{"compound": "SnGaScMgN4", "space_group": "Pm", "system": "+3.6% equibiaxial strain in (100), other strain components zero", "method": "PBEsol", "mean distance to the nearest neighbour [Å]": 2.057, "shortest distance from N to its first shell of neighbours [Å]": 1.959, "longest distance from N to its first shell of neighbours [Å]": 2.204}